r2SCAN+rVV10 predicts that Ag(111) on a B-ended CuAl2-type W2B(001) substrate has a work of separation of 2.45 J/m², a work of adhesion (at most twice the metal's surface energy) of 2.45 J/m², a contact angle of 11 degrees and a spacing of 1.81 Å.

dielectric-dependent PBE0 gives the a-Sr0.7Ti0.3O1.3–Si interface (remark: a learned potential made the glass; this method failed its lab check) a calculated insulator gap of 5.453 eV.

dielectric-dependent PBE0 predicts that the a-Zr0.6Zn0.4O1.6–4H-SiC interface (remark: a learned potential made the glass) has a calculated insulator gap of 5.286 eV.

DFT (r2SCAN) predicts that the β-Ga2O3(-201)–Gd5Si3 interface has an interface energy of -5.68 J/m².

r2SCAN with hybrid band edges predicts that the a-Si0.9Zn0.1O1.9–4H-SiC interface (remark: a learned potential made the glass; this method failed a lab check: barrier for electrons) has an electron barrier of 2.182 eV.

DFT (r2SCAN) gives H as an interstitial at the interface of ScSi(010) on Si(001) (0.42×10¹⁴ per cm²) (remark: an idealized interface; this method failed its lab check) a segregation energy (from the interior of Si) of -1.96 eV and a segregation energy (from the interior of ScSi) of 0.06 eV.

DFT (r2SCAN) predicts that crystalline W3Mo/a-HfO2 (remark: a learned potential made the glass) has a work function of the parted electrode of 4.691 eV and a unrelaxed work of separation of 2.479 J/m².

r2SCAN+rVV10 predicts that P-6m2 WN(10-12) on I-42m Cu2CdSnS4(001) (remark: this method failed a lab check: work of separation) has a work of separation of 2.79 J/m².